DFT results

Br3Cl3Cs2Ti (No. 160), (11-20) facet, 14.8 Å thick / DFT (PBE) / electron affinity χ 4.73 eV
antifluorite lithium oxide, (111) facet, 8.0 Å thick / DFT (PBE) / electron affinity χ 1.01 eV